{"compound": "Zr3CN2", "space_group": "Immm, No. 71", "system": "+2.4% shear strain between [001] and [010]", "method": "DFT-r2SCAN", "avg. NN distance rNN [Å]": 2.304, "shortest N nearest-neighbour distance [Å]": 2.308, "longest N bond length in the first coordination shell [Å]": 2.344}
{"compound": "BaRuO3", "space_group": "Cmmm", "system": "on the lattice of SrRuO3", "method": "DFT-PBEsol", "avg. NN distance rNN [Å]": 2.108, "mean Ba-site bond distance (CN = 5) [Å]": 2.751}
{"compound": "PtNi7Ge7Si", "space_group": "Cm, No. 8", "system": "+1.6% biaxial strain in the (001) plane, other dimensions held", "method": "DFT-PBEsol", "avg. NN distance rNN [Å]": 2.349, "shortest Ge nearest-neighbour distance [Å]": 2.327, "longest Ge bond length in the first coordination shell [Å]": 2.867}
{"compound": "iron palladium (FePd)", "space_group": "R-3m, No. 166", "system": "-3% biaxial strain in the (10-10) plane, other dimensions held", "method": "DFT-PBE", "avg. NN distance rNN [Å]": 2.613, "shortest Fe nearest-neighbour distance [Å]": 2.613, "longest Fe bond length in the first coordination shell [Å]": 2.708}
{"compound": "CuMo3", "space_group": "R-3m", "system": "on the lattice of CuAl3", "method": "DFT-PBE", "avg. NN distance rNN [Å]": 2.713, "mean Mo-site bond distance (CN = 12) [Å]": 2.789}
{"compound": "zirconium cobalt trihydride (ZrCoH3)", "space_group": "Cmcm, No. 63", "system": "+3% biaxial strain in the (001) plane, other dimensions held", "method": "DFT-PBE", "avg. NN distance rNN [Å]": 1.774, "shortest Zr nearest-neighbour distance [Å]": 2.182, "longest Zr bond length in the first coordination shell [Å]": 2.245}
{"compound": "CoAgCu", "space_group": "P3m1", "system": "+4.5% shear strain between [11-20] and [0001]", "method": "DFT-PBEsol", "avg. NN distance rNN [Å]": 2.509, "shortest Ag nearest-neighbour distance [Å]": 2.639, "longest Ag bond length in the first coordination shell [Å]": 2.785}
{"compound": "AlI3", "system": "sheet, +2% biaxial strain in its plane", "method": "DFT-r2SCAN", "avg. NN distance rNN [Å]": 2.781, "z_max − z_min of the atomic positions [Å]": 3.163, "shortest I nearest-neighbour distance [Å]": 2.781, "longest I bond length in the first coordination shell [Å]": 2.781}
{"compound": "lithium manganese(II) phosphate (LiMnPO4)", "space_group": "I-4, No. 82", "system": "on the lattice of LiCoPO4", "method": "DFT-PBEsol", "avg. NN distance rNN [Å]": 1.670, "mean Mn-site bond distance (CN = 4) [Å]": 2.020}
{"compound": "GaAl4P2Sb3", "space_group": "R3m", "system": "-2.25% biaxial strain in the (10-10) plane, other dimensions held", "method": "DFT-PBEsol", "avg. NN distance rNN [Å]": 2.460, "shortest P nearest-neighbour distance [Å]": 2.338, "longest P bond length in the first coordination shell [Å]": 2.464}
{"compound": "SnZrS2Se2", "system": "2D slab, on the lattice of SnPtS2Se2", "method": "DFT-r2SCAN", "avg. NN distance rNN [Å]": 2.609, "z_max − z_min of the atomic positions [Å]": 3.294, "mean Zr-site bond distance (CN = 6) [Å]": 2.649}
{"compound": "tetragonal perovskite strontium hafnium oxide", "system": "+4.5% biaxial strain in the (001) plane, other dimensions held", "method": "DFT-PBE", "avg. NN distance rNN [Å]": 2.248, "shortest O nearest-neighbour distance [Å]": 2.081, "longest O bond length in the first coordination shell [Å]": 2.160}
{"compound": "YSc7N8", "space_group": "P2/m, No. 10", "system": "-4.5% biaxial strain in the (001) plane, other dimensions held", "method": "DFT-PBEsol", "avg. NN distance rNN [Å]": 2.172, "shortest Y nearest-neighbour distance [Å]": 2.255, "longest Y bond length in the first coordination shell [Å]": 2.268}
{"compound": "TaNbP2", "space_group": "Imm2", "system": "+3% biaxial strain in the (100) plane, other dimensions held", "method": "DFT-PBEsol", "avg. NN distance rNN [Å]": 2.565, "shortest P nearest-neighbour distance [Å]": 2.560, "longest P bond length in the first coordination shell [Å]": 2.572}
{"compound": "trigonal lithium metaniobate", "system": "+3% biaxial strain in the (0001) plane, other dimensions held", "method": "DFT (LDA)", "avg. NN distance rNN [Å]": 1.937, "shortest Li nearest-neighbour distance [Å]": 2.125, "longest Li bond length in the first coordination shell [Å]": 2.245}
{"compound": "beta-Ga2O3", "space_group": "C2/m", "system": "+4.5% biaxial strain in the (001) plane, other dimensions held", "method": "DFT-PBEsol", "avg. NN distance rNN [Å]": 1.904, "shortest Ga nearest-neighbour distance [Å]": 1.865, "longest Ga bond length in the first coordination shell [Å]": 2.153}